{"formula": "Pb4HgZnTe6", "sg": "#156", "xc": "PBEsol+D3", "m_e* [m_0]": 0.12}
{"formula": "HgZn4S2Se3", "sg": "R3m", "xc": "HISS", "m_e* [m_0]": 0.16}